First-principles data

DFT-PBEsol gives Cu2GaAlO4 in P-3m1 (remark: doubtful) a directionally averaged hole effective mass (harmonic mean) of 3.951 m_0.